At the DFT (PBEsol) level, diffusion of the pair of substitutional Sb and a vacancy on Si sites along the Σ5 (310)[001] symmetric tilt grain boundary in fluorite CoSi2 (remark: not checked against measurements) shows a ΔE_seg (reference: same defect in bulk CoSi2, negative = segregation favored) of -2.26 eV.